Within r²SCAN, the (01-12) face of Mn2Pd7Sn3 (P-3m1) is found to have a surface formation energy of 1.28 J/m^2.
Within r²SCAN+U, Sc11CrW12O48 (P2/m) is found to have a formation energy per atom of -2.86 eV per atom.